Q: What does transition-state theory on HSE06-D3(BJ)//r2SCAN+rVV10 give for the reaction O-H* + MoCp2H2 → O-MoH2(C5H5)* + CpH (MoCp2H2 = bis(cyclopentadienyl)dihydridomolybdenum) at a full inhibitor layer of acetic acid (bound by AcOH + OH* → C2H3O2* + H2O; 5.4 per nm²) on a-Al₂O₃ (7.2 OH/nm²) (1.11 nm² supercell, gas pressure 10 Pa) (remark: not checked against measurements; one patch of a glass that a learned potential made; the reference layer relaxed to a lower form; the slab has a lower form; with estimated vibrations)?
A: The lg(r_net / s⁻¹) per site, competing pathways excluded, T = 150 °C is -46.2, the lg(r_net / s⁻¹) per site, competing pathways excluded, T = 250 °C is -37.5 and the lg(r_net / s⁻¹) per site, competing pathways excluded, T = 350 °C is -31.6.

Task: estimate the rev-vdW-DF2 result for monoclinic Mo₄O₁₁ (remark: not checked against measurements; has imaginary modes; its phonons are doubtful).
Answer: ΔH_f(298 K) from Mo(s) and O₂(g, 1 bar), harmonic approximation -2.071 eV per atom

Q: What does PBEsol + Kubo-Greenwood give for site-exchange disorder in Rh₂Si (space group Pnma) (degree of long-range order η = 0.74, 1 for perfect order, 0 for a random alloy, no lattice vibrations, isotropic average) (remark: not checked against measurements; the perfect host distorts too)?
A: The residual resistivity ρ_0 is 145 micro-ohm cm.

Task: estimate the DFT (r2SCAN) result for an O atom (bonded to 1 Ga and 2 Zn; to 1 In, 1 Ga and 2 Zn without the defect; 2.53 Å from the defect) at interstitial H (charge +1; as a hydroxyl; nearest metals Ga at 2.4 Å, Zn at 2.5 Å, In at 2.7 Å, Ga at 2.8 Å and In at 3.1 Å) in amorphous form of InGaZnO₄ (remark: such values missed their lab check; a learned potential made the glass).
Answer: NQCC C_Q for ¹⁷O -3.41 MHz and EFG asymmetry parameter η 0.30

Q: What does LAK give for interstitial H in a stack of amorphous HfO2 and amorphous SiO2 between TiN(001) electrodes with 1.7 more O per nm² (10.4 Å from the electrode's outer plane at interface 2 (with the amorphous SiO2) and 0.5 Å from the boundary between the oxides, in the amorphous SiO2, 8.6×10¹³ per cm²) (remark: one site in one model)?
A: The electrons donated by the defect to the electrode (Bader) is -0.52 and the net atomic charge of H from Bader analysis is -0.74 e.

Q: What does harmonic transition-state theory on rev-vdW-DF2 give for SiF₃N(CH₃)₂(a) → SiF₂N(CH₃)₂(a) + F(a) on the Si-terminated (111) face of TiSi₂, Strukturbericht C54 (remark: this method missed its lab check on barriers; the saddle is mainly another motion than the bond's breaking)?
A: The log₁₀ of the forward rate constant k_f (s⁻¹) at 200 °C is 3.4, the log₁₀ of the forward rate constant k_f (s⁻¹) at 300 °C is 4.8, the log₁₀ of the forward rate constant k_f (s⁻¹) at 400 °C is 5.7, the log₁₀(k_−1/s⁻¹), reverse step, per site with θ = 1 for each reacting adsorbate, T = 300 °C is 2.4 and the log10 of the reaction probability per gas-surface collision at 300 °C is -8.1.

Q: What does DFT (r2SCAN) give for the asymmetric 90° grain boundary (-2 -2 1)/(1 2 -2) in C49 ZrSi2 (remark: nearly the same lattice carries on across it, as at a twin)?
A: The interface excess volume per area is 0.11 Å, the shortest silicon-silicon distance is 2.34 Å, the smallest distance between an silicon atom and any zirconium atom is 2.59 Å and the shortest zirconium-zirconium distance is 2.98 Å.

Q: What does r2SCAN+rVV10 give for rutile TiO2 ((111) film clamped to the lattice of SnO2, space group Cc, the ideal rutile cell's axes a ≤ b) (remark: not checked against measurements; undoped rutile TiO2 comes out much too soft)?
A: The average polar shift of Ti in the a direction is 0.084 Å, the average Ti polar off-centering along b is 0.084 Å and the mean Ti polar displacement along the c axis is 0.078 Å.

Task: estimate the rev-vdW-DF2 result for atomic hydrogen adsorbed on molybdenum (110) with oxygen preadsorbed at 6.2 atoms/nm² (surface cell area 1.12 nm²).
Answer: adsorbate net charge from Bader charge analysis -0.41 e, ΔΦ_ads 0.03 eV and maximum harmonic vibrational wavenumber of the adsorbate 1247 cm^-1

Q: What does rev-vdW-DF2 give for Fe_Mo defect in a free-standing 2H-MoTe₂ monolayer (remark: such values missed their lab check)?
A: The (−/2−) CTL above the VBM is 1.94 eV, the (−/2−) CTL below the CBM is -0.83 eV and the CTL (-1/-2) w.r.t. vacuum is -3.14 eV.

Task: estimate the LAK on r2SCAN geometries result for a Ga atom (bonded to 4 O and 1 H; to 5 O without the defect; 1.73 Å from the defect) at an O vacancy holding two H (charge 0; as two H on metals; the missing O was bonded to 1 In, 1 Ga and 2 Zn; nearest metals Zn at 1.9 Å, Ga at 1.9 Å, Zn at 2.2 Å, In at 2.8 Å and Ga at 3.4 Å) in amorphous In-Ga-Zn-O (In:Ga:Zn = 3:1:2) (remark: such values missed their lab check; a learned potential made the glass).
Answer: quadrupole interaction constant C_Q of the ⁷¹Ga nucleus 10.2 MHz

Q: What does ωB97M-V/SMD//B3LYP-D4 with no outer waters give for the [AlF(H₂O)₅]²⁺ complex in water (singlet with an octahedral ligand arrangement)?
A: The partial charge on Al from IAO population analysis is 1.58 e, the intrinsic atomic orbital (IAO) partial charge of the F ligand is -0.68 e, the average intrinsic atomic orbital (IAO) charge per coordinated water molecule is 0.22 e and the most positive IAO partial charge among the hydrogen atoms is 0.457 e.